* FeSe2(101)/CaZn2As2(10-11): r2SCAN+rVV10 ideal work of separation 0.560 J/m^2, minimum interfacial distance 2.55 angstrom, interface dipole barrier 0.300 eV
* HfSiO4(101)/AlAs(110): r2SCAN+rVV10 ideal work of separation 0.689 J/m^2, minimum interfacial distance 1.84 angstrom, interface dipole barrier -0.797 eV
* R-3c Al2O3(0001) on F-43m GaAs(111)B: r2SCAN+rVV10 ideal work of separation 1.62 J/m^2, minimum interfacial distance 1.89 angstrom, interface dipole barrier -0.823 eV
* AgInTe2(110)/tetragonal BaTiO3(210), coincidence cell 2: r2SCAN+rVV10 ideal work of separation 0.727 J/m^2, minimum interfacial distance 2.11 angstrom, interface dipole barrier 1.18 eV
* C2/m Ga4GeO8(20-1) on P63/mmc MoSe2(0001): r2SCAN+rVV10 ideal work of separation 0.243 J/m^2, minimum interfacial distance 3.02 angstrom, interface dipole barrier 0.669 eV
* Au(100)/BaSrTi2O6(110) [perovskite (100)]: r2SCAN+rVV10 (remark: this method failed a lab check: work of separation) ideal work of separation 0.933 J/m^2
* AgIn5Se8(001)/HgF2(110): r2SCAN+rVV10 ideal work of separation 0.613 J/m^2, minimum interfacial distance 2.10 angstrom, interface dipole barrier -0.411 eV
* Al2TiO5(010)/AlAs(110): r2SCAN+rVV10 ideal work of separation 0.601 J/m^2, minimum interfacial distance 1.81 angstrom, interface dipole barrier 0.185 eV
* ScB12(100)/ZnAl2Te4(100): r2SCAN+rVV10 (remark: this method failed a lab check: work of separation) ideal work of separation 0.403 J/m^2
* Fe(110)/Mo2C(111) (ζ-Fe2N structure) stack: r2SCAN+rVV10 ideal work of separation 4.06 J/m^2, work of adhesion (capped at twice the metal surface energy) 4.06 J/m^2, contact angle θ 64.6 deg, equilibrium interfacial distance d_0 1.48 angstrom
* Si(111)/RuSi(100), coincidence cell 2: r2SCAN+rVV10 ideal work of separation 3.16 J/m^2, minimum interfacial distance 2.31 angstrom, interface dipole barrier -0.176 eV
* F-43m ZnTe(110) on Fm-3m BaSe(100): r2SCAN+rVV10 ideal work of separation 0.296 J/m^2, minimum interfacial distance 2.41 angstrom, interface dipole barrier 1.45 eV